Simulation summary

Rb$_2$CdF$_2$Cl$_2$ (I4/mmm), at 3 GPa; HSE; theoretical E$_g$ 5.5 eV
CaTiIr2 (P4/mmm); HSE; theoretical E$_g$ 0.0 eV
Ti$_3$Te (Pm-3n); HSE; theoretical E$_g$ 0.0 eV
BaCd$_2$Ge$_2$ (Fmmm); BEEF-vdW; theoretical E$_g$ 0.0 eV
MoIr$_3$ (P6$_3$/mmc), -1.2% biaxial strain in the (11-20) plane; GGA-PBEsol; theoretical E$_g$ 0.0 eV
Pt$_3$Cd (P-6m2); HSE; theoretical E$_g$ 0.0 eV
CuNiSn$_4$ (R-3m); HISS; theoretical E$_g$ 0.0 eV
CuHg2GaTe3S (Cm); HSE; theoretical E$_g$ 0.7 eV
chalcopyrite AgAlS$_2$ (I-42d), +1% uniaxial strain along [001]; DD-PBE0; theoretical E$_g$ 3.4 eV [observed: unstrained AgAlS2 (chalcopyrite, I-42d): band gap = 3.13 eV]
Mg$_2$Al$_2$S$_2$Se$_3$ (P-3m1), -3% uniaxial strain along [1-100]; HSE06+D3; theoretical E$_g$ 2.0 eV
NbW$_2$Mo (Fm-3m); HSE; theoretical E$_g$ 0.0 eV
kesterite-type Cu$_2$ZnSnS$_4$, +3% uniaxial strain along [001]; mTASK; theoretical E$_g$ 1.1 eV